First-principles data

When the (011) Hf₄InGaC₂ surface [Pmma, No. 51] is calculated with DFT-r2SCAN, the surface energy is 1.93 J/m2.
We ran DFT-r2SCAN on the (0001) surface of KYHf3CN4 [R3m] (remark: may be polar) and found that its surface energy is 0.79 J/m2.
When the (110) VW₃ surface [Fm3̄m, No. 225] is calculated with DFT-r2SCAN, the surface energy is 3.44 J/m2.
We ran DFT-r2SCAN on the (0001) Mn5Si3-type Zr₅Si₃ surface and found that its surface energy is 1.88 J/m2.
When the (311̄) PaTa₂B₃O₁₂ surface [P1̄, No. 2] is calculated with DFT-r2SCAN, the surface energy is 0.74 J/m2.
We ran DFT-r2SCAN on the (100) Ti₃TaO₈ surface [P4̄m2, No. 115] and found that its surface energy is 0.88 J/m2.
When the (01-13) surface of V2CH [P-3m1] is calculated with DFT-r2SCAN, the surface energy is 2.38 J/m2.
When the (001) surface of CdIn [P4/nmm] is calculated with r²SCAN+rVV10, the surface energy is 0.51 J/m2.
When the (101̄3) Zr₂TaB₆ surface [P6/mmm, No. 191] is calculated with DFT-r2SCAN, the surface energy is 2.50 J/m2.
As measured, Ga (Cmce) has a mean surface energy of 0.767 J/m² (283 to 293 K). We ran DFT-r2SCAN on the (110) surface of Ga [Pnnm] and found that its surface energy is 0.55 J/m2.
When the (100) Fe₃Rh surface [I4/mmm, No. 139] is calculated with DFT-r2SCAN, the surface energy is 2.52 J/m2.
When the (100) surface of Y11Fe12C18 [I-43m] is calculated with DFT-r2SCAN, the surface energy is 1.55 J/m2.
When the (100) Heusler Ru₂TaGa surface is calculated with DFT-r2SCAN, the surface energy is 3.13 J/m2.
We ran DFT-PBEsol on the (121) surface of CuTe2 [Imm2] and found that its surface energy is 0.12 J/m2.
We ran r²SCAN+rVV10 on the (100) Cd₂GaSbS₂ surface [Cmc2₁, No. 36] and found that its surface energy is 0.45 J/m2.
When the (111) facet of irarsite (IrAsS) [P2₁3, No. 198] is calculated with r²SCAN+rVV10 (remark: may be polar), the surface energy is 2.26 J/m2.